Crystal, Symmetry, Case, Theory, Remark, Result
BaSrZrTiO6, Pmm2, -0.75% uniaxial strain along [001], rigid-ion Morse (force field), doubtful, volume 13 Å³ per atom
AsB3O6, C2, -, GLLB-SC, doubtful, hole mass (harmonic mean over directions) 4.308 m_e